{"compound": "RuCu2Al2", "space_group": "Cm", "method": "r2SCAN", "average Ru-site bond length (12 nearest neighbors) [Å]": 2.668}